[Boltzmann equation in r2SCAN+U] NiGeO2 [P1]: relative contribution of phonon coherences to the lattice thermal conductivity at 300 K (BTE, r2SCAN+U) = 13.00 %, average frequency-normalised phonon broadening at 300 K from r2SCAN+U Boltzmann transport calculations = 5.10 %
[Boltzmann equation in r2SCAN+U] CuPO4 [C2/c]: relative contribution of phonon coherences to the lattice thermal conductivity at 300 K (BTE, r2SCAN+U) = 1.90 %, lattice thermal conductivity anisotropy κ_max/κ_min at 300 K (r2SCAN+U, BTE) = 2.49, smallest principal value of the lattice thermal conductivity tensor at 300 K from the Boltzmann transport equation with r²SCAN+U = 8.46 W/(m·K), mean relative phonon linewidth at 300 K (r2SCAN+U) = 1.2 %, average κ_lat (r2SCAN+U, 300 K) = 14.22 W/(m·K)